Calculated properties

Task: estimate the r2SCAN+rVV10 result for K5AgCl6 in C2/m.
Answer: ⟨V_Bader⟩(K) 20.8 Å^3, ⟨V_Bader⟩(Ag) 21.7 Å^3 and ⟨V_Bader⟩(Cl) 35.7 Å^3